Calculated properties

L21 Co₂MnSb (at 3 GPa) was studied in HSE06, where its net spin moment equals 1.5 Bohr magnetons per atom.